[PBEsol on rescaled r2SCAN geometries] AuAl2 in Fm-3m, interstitial B, B takes a site of Au and pushes that atom out, under 1 bar each of B2H6 and H2, if no compound forms (remark: not checked against measurements; the lowest interstitial has a host atom off its site, which may take a high barrier to reach): common logarithm of the equilibrium B-to-host atom ratio in solid solution at 100 °C = -27.4, common logarithm of the equilibrium B-to-host atom ratio in solid solution at 400 °C = -12.5, common logarithm of the equilibrium B-to-host atom ratio in solid solution at 800 °C = -5.5
[PBEsol on rescaled r2SCAN geometries] hexagonal molybdenum phosphide in P-6m2, B interstitial, under 1 bar each of B2H6 and H2, if no compound forms (remark: not checked against measurements): common logarithm of the equilibrium B-to-host atom ratio in solid solution at 100 °C = -24.2, common logarithm of the equilibrium B-to-host atom ratio in solid solution at 400 °C = -11.2, common logarithm of the equilibrium B-to-host atom ratio in solid solution at 800 °C = -5.0